Calculations on Ni2 P1 Sb1 in Pmma, #51 with r2SCAN+rVV10 yield a formation energy of -0.33 eV per atom. With r2SCAN meta-GGA, we obtain for PdB in P-3m1 a magnetic moment of 0.00 μB per atom. Calculations on In2 Se5 Tl4 in P31m, #157 with HSE06+D3 yield a bulk modulus in HSE06 of 27 GPa, a shear modulus in HSE06 of 5 GPa, a Young's modulus in HSE06 of 15 GPa, a mean sound speed of 0.97 km/s and a shear modulus of the softest plane and direction of 2.8 GPa. Calculations on B1 Ir1 Mn1 in Pnma, #62 with a learned potential, on a structure that the potential relaxed and DFT didn't yield a volume by a learned potential, on a structure that it relaxed and DFT didn't of 11.45 Å³ per atom, a formation energy by a learned potential, on a structure that it relaxed and DFT didn't of -0.312 eV per atom and an energy above rivals by a learned potential, on a structure that it relaxed and DFT didn't of 38 meV per atom. Calculations on Sn1 Sr1 Te2 Y2 in P3̄m1, #164 with r2SCAN meta-GGA yield a bulk modulus of 48 GPa. Calculations on NiPd2 in P-3m1 with r2SCAN meta-GGA yield a formation energy of -0.02 eV per atom. With r2SCAN meta-GGA, we obtain for Ba1 O6 Sr1 Zr2 in I4̄2m, #121 a theoretical band gap of 4.05 eV. With r2SCAN meta-GGA, we obtain for NbV3Cr4Al4 in P4mm a theoretical band gap of 0.00 eV.